| formula | case | functional | remark | atoms-in-molecules (AIM) charge on Si in the ground state [e] | Si Bader charge (core-hole state, incl. hole charge) [e] | Bader electrons gained by the adsorbate upon core-hole creation (overestimates the charge transfer) |
|---|---|---|---|---|---|---|
| amorphous SiO2 with 4.1 OH per nm² | Si atom (in C4H12NSi; bonded to 2 H and N, and to O of the surface) of the adsorbed product of the step O-H* + SiH2(NEt2)2 → O-SiH2(NEt2)* + HNEt2, coverage 0.69 per nm² | r2SCAN on r2SCAN+rVV10 geometries | one small patch, and a learned potential made the glass; the surface is metastable, as it has a lower form; the product may have lower forms | 2.88 | 2.49 | 0.23 |